Simulation summary

Q: What does HSE06+D3 give for C6H10S2 (P21/c) ((001) biaxial strain, ε = +0.75%)?
A: The calculated electronic band gap is 4.8 eV.